First-principles data

r²SCAN gives SrPbF4 [P4/mmm] a mean Bader charge (Sr) of 1.73 e, a mean Bader charge (Pb) of 1.62 e and a mean Bader charge (F) of -0.84 e.